## zinc-blende GaAs [F-43m], vacancy of As, charge -1, atom: Ga with 4 As at 2.44 to 2.47 Å, 4.8 Å from the defect
r2SCAN ΔSCF results
remark: such values missed their lab check, which had only other elements; one k-point can split like atoms by about 0.3 eV
Ga 2p core-level shift relative to the perfect crystal: -0.31 eV
Ga 2p BE shift due to initial-state effects, relative to the perfect lattice: -0.29 eV
core-hole screening component of the gallium 2p XPS chemical shift vs. the defect-free crystal: -0.02 eV

## an intermediate of the gas-phase ligand exchange TiBr4 + BH3 → TiHBr3 + BH2Br, singlet, with both the old and the new bonds
ωB97X-D3(BJ) results
B–Br distance (bond formed in the reaction): 2.04 angstrom
bond order (Mayer) of the B–Br bond formed on going from reactants to products: 0.88

## clean Mo(110), reaction RuCpEt(CO)2 → Ru(C5H5)(CO)2* + Et* (RuCpEt(CO)2 = dicarbonyl(cyclopentadienyl)(ethyl)ruthenium), 1.12 nm² cell
r2SCAN+rVV10 results
Ru–C separation at the saddle point for the bond that breaks: 2.40 angstrom
lower bound on the imaginary frequency of the transition state: 238 1/cm

## an antiparallel bilayer of SnS2 on HfS2 sliding from AbC AcB to AbC BaC stacking, sites lettered from the bottom, anions in capitals, strained to a common lattice
rev-vdW-DF2 results
remark: not checked against measurements; sensitive to the choice of valence shells
interlayer binding energy (in AbC AcB stacking): 17.74 meV/Å²
sliding barrier (out of AbC AcB stacking): 19.87 meV per unit cell
sliding barrier per area (out of AbC AcB stacking): 1.727 meV/Å²
sliding barrier (out of AbC BaC stacking): 8.44 meV per unit cell
peak interlayer shear stress (out of AbC AcB stacking): 375 MPa

## clean RuAl(110) surface, surface Ru atom (bonded to 6 Al and 4 Ru, and to F of the adsorbate; level with the adsorbate-free surface's top heavy atom) beside intact adsorbed MoF6, coverage 1.00 per nm²
RPBE ΔSCF on r2SCAN+rVV10 geometries results
remark: its lab check passed, but had no case like this; partly dissociated, with a bond stretched by over 18%; at best metastable, as a reacted form is lower
Ru 3d5/2 chemical shift referenced to the substrate's own Ru 3d5/2 line: -0.05 eV

## the hcp Ru(0001) / Hf-terminated CuAl2-type Hf2Si(110) junction, listed from the bottom up, matched at 4:1 surface cells, strained by up to 2.3%, each crystal's close-packed rows turned from the last one's by 27°
PBEsol + Landauer transport results
remark: the same calculation in r2SCAN missed its lab check on sharp joins of pure metals; an idealized interface
areal resistance: 4.93 fΩ m²
1 − T̄ for electrons incident from the lower Ru (T̄ = mean transmission probability): 91.4 %
mean electron reflection probability for incidence from the upper Hf2Si: 51.7 %
G/A (Landauer): 0.1453 ×10¹⁵ S/m²

## splitting of surface-bound MoONCl into surface-bound MoON and one chlorine adatom on the (001) face of beta-Mo2N terminated by molybdenum and nitrogen
harmonic transition-state theory on rev-vdW-DF2 results
remark: this method missed its lab check on barriers
log10 of the rate constant of the forward reaction in s⁻¹ at 200 °C: 6.8
log10 of the rate constant of the forward reaction in s⁻¹ at 300 °C: 7.8
log10 of the rate constant of the forward reaction in s⁻¹ at 400 °C: 8.5
log10(k_rev/s⁻¹) at 300 °C, per site at unit coverages: 10.7

## gaseous MoHCl3, name: trichlorohydridomolybdenum
ωB97X-D3(BJ) results
r(Mo-H): 1.646 angstrom
r(Mo-Cl) (center to ligand): 2.222 angstrom
Cl-Mo-Cl bond angle (min.): 117 deg
largest angle subtended at Mo by two Cl atoms: 118 deg
chlorine–molybdenum–hydrogen angle: 99 deg

## layered hexagonal (held flat) GaN with Sr on 12.5% of the cation sites and Ti on 12.5% of the cation sites, stress-free, one quasi-random Ga36Sr6Ti6N48 cell
HSE06 on r2SCAN+rVV10 geometries results
remark: this method missed its lab check
computed band gap (counting any defect levels): 2.2 eV

## amorphous oxide with a metal composition of In:Ga:Zn = 3:1:1, O atom (bonded to 2 In, 1 Ga and 1 Zn; 3.51 Å from the defect) at an O vacancy holding one H (charge -1; as H on metal; the missing O was bonded to 3 In; nearest metals In at 1.8 Å, In at 2.0 Å, In at 2.5 Å, Zn at 2.6 Å and In at 3.6 Å)
HSE06 on r2SCAN geometries results
remark: such values missed their lab check; a learned potential made the glass; metals trap two of the electrons, and in HSE06 such forms are almost never as stable as charge +1
¹⁷O NMR quadrupolar coupling parameter C_Q: 2.71 MHz

## interstitial H at the coincidence interface of tetragonal MoSi2(110) with β-Si3N4(0001), one solute atom per 0.53 nm², matched at 3:1 surface cells, rotated by 29.9°, Si3N4 strained by 3.1% and 2.8%
r2SCAN meta-GGA results
remark: not checked against measurements; an idealized interface, with no sites tried inside the Si3N4
ΔE_seg for the preferred segregation site, vs an interstitial site in bulk MoSi2 (<0 = bound): -1.61 eV

## MoS2 (6 ML, layer sequence AbA BcB AbA BcB AbA BcB), sites lettered from the bottom, anions in capitals
rev-vdW-DF2 results
remark: not checked against measurements
valence band edge referenced to the upper vacuum level: -5.540 eV
EC − E_vac,top: -4.618 eV

## the reactant complex of the gas-phase oxidative addition Rh(C2H4)Cp + CH3OH → RhH(C2H4)(CH3O)Cp, singlet
ωB97M-V//ωB97X-D3(BJ) results
remark: not checked against measurements
H_rel (298 K, separated reactants as zero): -70.6 kJ/mol

## bare Si(100), with buckled dimers (p(2×2)), reaction BCl3 → BCl2* + Cl* (dissociative adsorption), 1.18 nm² cell
r2SCAN+rVV10 results
zero-point correction to the reaction energy (from the separated reactants to the product): 0.03 eV

## YAG (Y3Al5O12) [Ia-3d], interstitial Ru, in the growth that favours it most, with chemical potentials relative to the elements of 0 eV for Ru
r2SCAN with HSE06 band edges results
remark: a lower state may be missing; not checked against measurements
ΔEf(q = +2) with the Fermi energy at the VBM: 0.26 eV
ΔEf(q = +1) with the Fermi energy at the VBM: 4.12 eV
ΔEf(q = 0) with the Fermi energy at the VBM: 8.19 eV
energy of defect formation with the Fermi level at the gap centre: 6.52 eV

## TaC [No. 225], glide on (111) with slip vector 1/6[-1-12]
r2SCAN meta-GGA results
length of the slip vector, b: 1.822 angstrom

## CH3OH on δ-Ni2Si(100), Ni-terminated, in the b < a < c axis setting
r2SCAN+rVV10//rev-vdW-DF2 results
remark: the same calculation in rev-vdW-DF2 missed its lab check
energy of adsorption (negative = exothermic): -1.00 eV
E_form (ref. CH4(g), H2O(g), H2(g)): 0.28 eV

## an isolated pair of neutral W and Au atoms, lowest electronic state found, positive if the Au end is positive
scalar-relativistic r2SCAN results
dipole moment μ at an interatomic distance of 1.6 Å: -2.47 D
dipole moment μ at an interatomic distance of 1.8 Å: -1.26 D
dipole moment μ at an interatomic distance of 2 Å: -1.00 D
dipole moment μ at an interatomic distance of 2.2 Å: -1.16 D
dipole moment μ at an interatomic distance of 2.4 Å: -1.55 D

## vitreous SnO2, reaction Sn-O + HF → Sn-F + H-O of one molecule with one Sn-O bond, at one 1.93 Å bond picked for a low transition state, with the attacked Sn bonded to 5 O, and the leaving O to 2 Sn at an angle of 141° to the bond
r2SCAN+rVV10 results
remark: this method missed its lab check on reaction energies; a learned potential made the glass; other bonds change too; the search is unsure in glasses with a metal; the molecule falls apart with no barrier; the attacked bond doesn't fully break
product-state energy with the free molecule plus empty glass as the zero of energy (negative = more stable): -1.67 eV

## slab model of the monoclinic HfO2 (001) surface (P21/c, free-standing, 7 cation layers), bare
r2SCAN+rVV10 results
remark: not checked against measurements
average bond length d_avg in cation layer 1 from the surface (mean of both sides of the slab): 2.055 angstrom
average bond length d_avg in cation layer 2 from the surface (mean of both sides of the slab): 2.115 angstrom
average bond length d_avg in cation layer 3 from the surface (mean of both sides of the slab): 2.122 angstrom
average bond length d_avg in cation layer 4 from the surface (mean of both sides of the slab): 2.123 angstrom

## gas-phase reaction TaF5 + H2S → TaF4(SH) + HF
ωB97M-V//PBE0-D3(BJ) results
remark: not checked against measurements
ΔrH(298 K): 68.4 kJ/mol
Gibbs free energy of reaction at 298 K and 1 bar: 68 kJ/mol
Gibbs free energy of reaction at 500 K and 1 bar: 67 kJ/mol
Gibbs free energy of reaction at 700 K and 1 bar: 66 kJ/mol

## short-circuited Mo(110)/Hf0.5Zr0.5O2(001)/Mo(110) capacitor with a polar Pca2_1 film, 8 cation planes thick, ordered alloy, bcc Mo strained to fit the film, abrupt single-domain model, polarization counted from cubic fluorite, with Y in place of all the outermost cations and 1/2 O removed for each outermost cation at its top interface, polarized away from the top interface
PBEsol with a finer k-mesh on r2SCAN+rVV10 geometries results
remark: the same calculation in HSE06 missed its lab check
electron Schottky barrier height with polarization pointing away from the interface: 2.68 eV
φBn at the interface where P points from the film into the electrode: 1.13 eV
hole barrier height for polarization directed away from the interface: 1.33 eV
depth of the valence-band maximum below the electrode Fermi level (P toward the interface): 2.88 eV

## unimolecular gas-phase decomposition of Al(SiH3)2 to Al(SiH3) + SiH3
ωB97M-V//ωB97X-D3(BJ) results
remark: not checked against measurements
bond dissociation energy D_0: 1.54 eV

## gaseous SbO(OH), name: hydroxooxoantimony
ωB97M-V//ωB97X-D3(BJ) results
cation relaxation energy (E_relaxed − E_neutral geometry): -0.34 eV
energy change on structural relaxation of the anion after vertical electron attachment: -0.19 eV